compound, case, theory, remark, final-state relaxation contribution to the Ge 2p BE shift from the perfect-lattice value [eV]
alpha-quartz GeO2, "vacancy–vacancy complex (V_Ge–V_O), charge -2, atom: Ge with 5 O at 1.81 to 1.93 Å, 2.2 Å from the defect", r2SCAN ΔSCF, such values missed their lab check, -0.16